Computed values

r2SCAN + SOC predicts that orthorhombic MgNb₂O₄ [Pbcm] has an intrinsic carrier conc. (T = 900 K) of 1.8e+16 cm^-3.